r2SCAN+U predicts that Ni2GaO4 in Fd-3m has a plasmonic quality −ε1/ε2 at 633 nm of 0.79, a sunlight absorbed by an opaque piece of 67 % and a daylight through a 10 nm film of 89 %.